Computed values

With SCAN+rVV10, we obtain for Hf2ZrAl (space group #123) a volume of 19.9 Å³ per atom.
Calculations on BePb2Zn2Te5 (space group #160) with hybrid DFT (HSE06) yield a mean electron mass of 0.53 electron masses.
Calculations on Sn6STe5 (space group P-3m1) with DFT-LDA yield an elastic constant C44 of 53.57 GPa, a Poisson's ratio (Hill average) of 0.230, a longitudinal speed of sound in a polycrystal of 3.825 km/s, a transverse speed of sound in a polycrystal of 2.264 km/s and an elastic Debye temperature of 242.7 K.
With hybrid DFT (HSE06), we obtain for Li3PSe3S (space group Cm) a computed smallest direct gap of 3.119 eV.
With hybrid DFT (HSE06), we obtain for NaCuHgGeSSe3 (space group #1) (on the lattice of NaCuHgSnSSe3) a computed band gap of 0.87 eV.
With PET-MAD-S 1.6+D3(BJ) (machine-learned potential), we obtain for PbHg2ZnS4 (space group Pmm2) (remark: doubtful: it relaxed to a cell whose proportions differ from the given one's by over 8%) a bulk modulus of 39 GPa.
Calculations on ordered Sr0.5Ca0.5O (space group #123) (1 + 1 superlattice) with DFT (PBEsol) yield a mean lattice thermal conductivity at 300 K of 5.898 W/(m K), a lattice thermal conductivity across the c axis at 300 K of 6.120 W/(m K), a lattice thermal conductivity along the c axis at 300 K of 5.453 W/(m K) and a mean lattice thermal conductivity at 300 K with a single isotope of each element of 5.919 W/(m K).
Calculations on YCoAl5 (space group P4/mmm) (+1% uniaxial strain along [100]) with DFT (r2SCAN) (remark: without LO-TO splitting) yield a top optical phonon of 398 cm⁻¹.
Calculations on In2Si2O7 (space group #12) (-1% uniaxial strain along [001]) with DFT (r2SCAN) yield an energy relative to the unstrained cell of 0.574 meV/atom and a uniaxial stress, positive in tension of -1.524 GPa.
With RPA@r2SCAN, we obtain for Ti2MoZn (space group #225) an energy of formation of -0.12 eV per atom.
With PET-MAD-S 1.6 (machine-learned potential), we obtain for CdGa2SiN4 (space group I-42m) (at 10 GPa) a lowest optical phonon at the zone centre (negative if imaginary) of 154.9 cm⁻¹.
With DFT (r2SCAN), we obtain for ordered Hg0.8Zn0.2S (space group #119) (+0.5% uniaxial strain along [100]) a lowest optical phonon at the zone centre (negative if imaginary) of 14.47 cm⁻¹.
Calculations on C15 ZrCr2 (space group #227) with r2SCAN+rVV10 yield a density of states within about 0.4 eV of the Fermi level of 0.764 states/eV per atom.
With SevenNet-0 (machine-learned potential), we obtain for CoIn2Cu (space group #123) (remark: not the ground state) a volume of 16.2 Å³ per atom.
Calculations on In6AlAs6Sb (space group #160) (at 1 GPa) with DFT (r2SCAN) yield a change in volume of -1.693 %.
Calculations on MgGe2 (space group R-3m) with DFT (r2SCAN) yield a resistivity times mean free path, ρλ (in the basal plane) of 27.58 10⁻¹⁶ Ω m² and a resistivity times mean free path, ρλ (along c) of 14.47 10⁻¹⁶ Ω m².
With hybrid DFT (HSE06), we obtain for In2AlPSb2 (space group #8) (at 4 GPa) (remark: without LO-TO splitting) a top optical phonon of 445 cm⁻¹.
With DFT (r2SCAN), we obtain for Si3C (space group C2/m) (-0.75% biaxial strain in the (001) plane) a lowest optical phonon at the zone centre (negative if imaginary) of 47.63 cm⁻¹.
With DFT-LDA, we obtain for ordered Mg0.5Cd0.5SiP2 (space group #82) a computed band gap of 1.31 eV.
With DFT (r2SCAN), we obtain for K2PbF6 (space group #164) a highest zone-centre vibration of the computed cell of 518.2 cm⁻¹.
Calculations on MgZn2Se2Te (space group Cmc21) with PET-OMat-S (machine-learned potential) yield a volume of 26.7 Å³ per atom.
With DFT (r2SCAN), we obtain for Cu2Ag (space group #164) a density of 9.645 g/cm³, a mean distance to the nearest neighbour of 2.558 Å, a lattice constant a of 4.222 Å, a lattice constant c of 5.240 Å and a mean distance from the Ag site to its 14 nearest neighbours of 2.774 Å.
Calculations on CuSnS3 (space group #148) (-2.25% uniaxial strain along [0001]) with DFT-LDA (remark: doubtful: it relaxed to a cell whose proportions differ from the given one's by over 8%; without LO-TO splitting) yield a top optical phonon of 336 cm⁻¹.
With DFT (r2SCAN), we obtain for ScZrRu2 (space group P4/mmm) a lattice constant a of 3.231 Å, a lattice constant c of 6.442 Å, a density of 8.354 g/cm³ and a mean distance to the nearest neighbour of 2.789 Å.